{"formula": "Ni3Si", "sg": "Pm-3m", "case": "+2% [110] uniaxial strain, lateral dimensions fixed", "observed": "unstrained Ni3Si (Pm-3m): band gap = 0 eV (metallic, no gap)", "xc": "HSE03", "calculated energy band gap [eV]": 0.0}